Task: estimate the PET-OMAD-S (machine-learned potential) result for AlCr₄Fe₂Ga in Pmmn ((010) plane strained biaxially by -2%).
Answer: strain energy Es 13.05 meV/atom and average in-plane stress (tensile positive) -9.703 GPa

Q: What does MACE-MPA-0 (machine-learned potential) give for Co₆PtRh in P4/mmm ((100) plane strained biaxially by -1.5%)?
A: The strain energy Es is 5.827 meV/atom and the average in-plane stress (tensile positive) is -5.256 GPa.

Q: What does PET-OMat-S (machine-learned potential) give for AuPt₂Sn₄ in R-3m (+3% (0001) biaxial strain, out-of-plane dimension fixed)?
A: The strain energy Es is 22.64 meV/atom and the average in-plane stress (tensile positive) is 4.835 GPa.

Q: What does DFT-r2SCAN give for InPd₇ in I4/mmm (uniaxial [001] strain of -3%) (remark: doubtful)?
A: The strain energy Es is 3.056 meV/atom.